DFT results

Crystal & Symmetry & Theory & Result & lab value \\
\hline
NaSm3Ti2Sb2O14 & P2/c & r2SCAN & crystal density 6.28 g cm⁻³; formation energy with respect to competing phases -11 meV atom⁻¹ & - \\
Zn3PtSr2 & #69 & r2SCAN & crystal density 6.50 g cm⁻³; formation energy with respect to competing phases 22 meV atom⁻¹; cohesive energy per atom 2.77 eV per atom; electronic DOS g(EF) 0.45 per eV per atom & - \\
Ag3PS4 & #31 & r2SCAN & crystal density 4.66 g cm⁻³; formation energy with respect to competing phases -21 meV atom⁻¹; cohesive energy per atom 3.24 eV per atom & - \\
Fe7Sc3B2 & #166 & r2SCAN & crystal density 5.96 g cm⁻³; formation energy with respect to competing phases 49 meV atom⁻¹; cohesive energy per atom 5.02 eV per atom; electronic DOS g(EF) 0.37 per eV per atom & - \\
CaMnC & P4/nmm & r2SCAN & crystal density 3.61 g cm⁻³; formation energy with respect to competing phases 51 meV atom⁻¹; cohesive energy per atom 4.41 eV per atom; electronic DOS g(EF) 0.24 per eV per atom & - \\
Mo2AlKO8 & #164 & r2SCAN & crystal density 3.42 g cm⁻³; formation energy with respect to competing phases -15 meV atom⁻¹; cohesive energy per atom 5.64 eV per atom & density 3.4 g/cm³ (X-ray density) \\
Al6Cd4O12Te & #217 & r2SCAN & crystal density 4.27 g cm⁻³; formation energy with respect to competing phases -15 meV atom⁻¹; cohesive energy per atom 5.25 eV per atom & - \\
Ga3PtCa & #107 & r2SCAN & crystal density 7.65 g cm⁻³; formation energy with respect to competing phases 26 meV atom⁻¹; cohesive energy per atom 3.98 eV per atom; electronic DOS g(EF) 0.37 per eV per atom & - \\
half-Heusler BiAuCa & - & r2SCAN+rVV10 & crystal density 9.14 g cm⁻³; formation energy with respect to competing phases -95 meV atom⁻¹; cohesive energy per atom 3.63 eV per atom; electronic DOS g(EF) 0.09 per eV per atom & - \\
Sc2GeAs & #123 & r2SCAN & crystal density 4.75 g cm⁻³; cohesive energy per atom 4.79 eV per atom; electronic DOS g(EF) 0.499 per eV per atom & - \\
Sc2MoO6 & P321 & r2SCAN & crystal density 4.47 g cm⁻³; formation energy with respect to competing phases 34 meV atom⁻¹; cohesive energy per atom 6.49 eV per atom & - \\
MgTb2Ge2 & #127 & r2SCAN & crystal density 7.21 g cm⁻³; formation energy with respect to competing phases -29 meV atom⁻¹; electronic DOS g(EF) 0.26 per eV per atom & - \\
Th4N & Pm-3m & r2SCAN & crystal density 11.89 g cm⁻³; formation energy with respect to competing phases 28 meV atom⁻¹; cohesive energy per atom 6.37 eV per atom; electronic DOS g(EF) 0.83 per eV per atom & - \\
Zr4GeTe5 & #166 & r2SCAN+rVV10 & crystal density 6.56 g cm⁻³; formation energy with respect to competing phases 100 meV atom⁻¹; cohesive energy per atom 5.00 eV per atom; electronic DOS g(EF) 0.50 per eV per atom & - \\
BiTlTi6 & #200 & r2SCAN & crystal density 7.76 g cm⁻³; formation energy with respect to competing phases 4 meV atom⁻¹; cohesive energy per atom 4.19 eV per atom; electronic DOS g(EF) 0.76 per eV per atom & - \\
CsNd3Se4 & P63/mmc & r2SCAN+rVV10 & crystal density 6.12 g cm⁻³; formation energy with respect to competing phases 6 meV atom⁻¹; electronic DOS g(EF) 0.36 per eV per atom & - \\
ZnGaAlO4 & Imma & r2SCAN & crystal density 5.42 g cm⁻³; formation energy with respect to competing phases 8 meV atom⁻¹; cohesive energy per atom 5.18 eV per atom & - \\
Zn5TeSe4 & #119 & r2SCAN & crystal density 5.37 g cm⁻³; formation energy with respect to competing phases 15 meV atom⁻¹; cohesive energy per atom 2.75 eV per atom & - \\
Bi5PbCa8 & #82 & r2SCAN+rVV10 & crystal density 5.86 g cm⁻³; formation energy with respect to competing phases 35 meV atom⁻¹; cohesive energy per atom 3.36 eV per atom & - \\
Rb3BP2 & C2/c & r2SCAN+rVV10 & crystal density 2.86 g cm⁻³; formation energy with respect to competing phases -123 meV atom⁻¹; cohesive energy per atom 3.19 eV per atom & - \\
VCrBa2O6 & #194 & r2SCAN+U & crystal density 6.26 g cm⁻³; formation energy with respect to competing phases 114 meV atom⁻¹ & - \\
RuMgLaBaO6 & #216 & r2SCAN & crystal density 6.57 g cm⁻³; formation energy with respect to competing phases 33 meV atom⁻¹; cohesive energy per atom 5.74 eV per atom & - \\
cubic antiperovskite Li3OCl & - & r2SCAN & crystal density 2.10 g cm⁻³; formation energy with respect to competing phases 25 meV atom⁻¹; cohesive energy per atom 3.77 eV per atom & - \\
cubic perovskite BaSiO3 & - & r2SCAN & crystal density 6.50 g cm⁻³; formation energy with respect to competing phases 527 meV atom⁻¹; cohesive energy per atom 5.74 eV per atom & BaSiO3 (P212121): density 4.4 g/cm³ (given as specific gravity) \\
IrSr3 & #62 & r2SCAN & crystal density 5.31 g cm⁻³; formation energy with respect to competing phases 53 meV atom⁻¹; cohesive energy per atom 3.29 eV per atom; electronic DOS g(EF) 0.53 per eV per atom & - \\
In4Mg7La3 & #71 & r2SCAN+rVV10 & crystal density 4.73 g cm⁻³; formation energy with respect to competing phases 36 meV atom⁻¹; cohesive energy per atom 2.94 eV per atom; electronic DOS g(EF) 0.40 per eV per atom & - \\
Ga4Bi2O9 & #18 & r2SCAN & crystal density 7.12 g cm⁻³; formation energy with respect to competing phases -21 meV atom⁻¹; cohesive energy per atom 4.57 eV per atom & - \\
Re2Tc & R-3m & r2SCAN & crystal density 17.89 g cm⁻³; formation energy with respect to competing phases 15 meV atom⁻¹; cohesive energy per atom 7.10 eV per atom; electronic DOS g(EF) 0.93 per eV per atom & - \\
Mo5Ge3 & #140 & PBEsol & crystal density 9.79 g cm⁻³; formation energy with respect to competing phases 41 meV atom⁻¹; electronic DOS g(EF) 0.56 per eV per atom & - \\
Bi3Ca5O & #69 & HSE06 & crystal density 5.43 g cm⁻³; formation energy with respect to competing phases 13 meV atom⁻¹ & - \\
NiAs-type MgSe & - & r2SCAN+rVV10 & crystal density 4.21 g cm⁻³; formation energy with respect to competing phases 13 meV atom⁻¹; cohesive energy per atom 3.72 eV per atom & MgSe (phase not stated): density 4.268 g/cm³, cohesive energy 662 kJ/mol (heats of formation) \\
Hf2O(PO4)2 & Cmce & r2SCAN & crystal density 5.50 g cm⁻³; formation energy with respect to competing phases 5 meV atom⁻¹; cohesive energy per atom 6.58 eV per atom & - \\